Crystal & Space group & System & Method & Result \\
\hline
trigonal SrAg$_2$Te$_2$ & P$\bar{3}$m1 & (10$\bar{1}$1) facet, 10.6 Å film & HSE06 & conduction band minimum below the vacuum level 2.83 eV \\
hexagonal Ti$_2$ZnN & P6$_3$/mmc & (10$\bar{1}$0) facet, 12.9 Å film & HSE06 & work function Φ 3.92 eV \\
HfZrTiSe6 & Cm & - & HSE06+D3(BJ) & calculated E$_{gap}$ 0.66 eV \\
rhombohedral HfTi$_6$Sn$_4$ & R$\bar{3}$m & - & r2SCAN & formation energy per atom -0.39 eV/atom \\